First-principles data

crystal	system	method	remark	segregation energy from its most stable site in bulk W (negative if bound) (most stable site) [eV]
Sn at the Σ = 5 (210)[001] symmetric tilt grain boundary in bcc W	areal solute density 1.11 atoms/nm²	RPBE	the same calculation in r2SCAN missed its lab check	-1.24